Simulation summary

formula & symmetry & case & theory & remark & result \\
\hline
Ti$_3$Pt$_3$GeSi$_2$ & Imm2, orthorhombic & - & HSE06 & - & computed maximum bandgap in the neighbourhood of the Fermi energy 1.676 eV; computed energy separation between the highest filled and lowest empty states 1.676 eV \\
Ag6SnSb & P4/mmm & - & SCAN+rVV10 & doubtful & DOS near E$_F$ (about ±0.4 eV) 0.267 states/eV per atom \\
RbMgBiCl6 & P312 & neutral H interstitial, 27-atom cell & M08-SO & - & computed energy separation between the highest filled and lowest empty states 4.116 eV; net magnetic moment of the simulation cell (spin only) 1 μB; maximum local spin moment 0.500 μB \\
BaScAu & P4/nmm & - & PBEsol & - & softest optical mode frequency at q = 0 (negative if unstable) 44.60 1/cm \\
Cs2NaVI6 & P-3m1 & neutral Cs interstitial, 30-atom cell, from the pure elements & r2SCAN+D3(BJ)-ATM & doubtful: it includes the strain energy of another functional's geometry & formation energy -2.45 eV \\
ZnIn$_2$ & Fm-3m, cubic & Sn dopant on an In site (Sn$_{In}$), 1 in 16 & optPBE-vdW & doubtful: it includes the strain energy of another functional's geometry & substitution energy E$_{sub}$ 0.09 eV \\
strontium orthostannate & Pbam, orthorhombic & neutral Sn vacancy (V$_{Sn}$), 28-atom cell, from the pure elements & PBEsol & doubtful & formation energy 10.92 eV \\
BeZn$_4$S$_3$Te$_2$ & R3m, rhombohedral & (11-20) slab, 5.9 Å film & LDA & doubtful: it includes the strain energy of another functional's geometry & surface energy 0.39 J/m² \\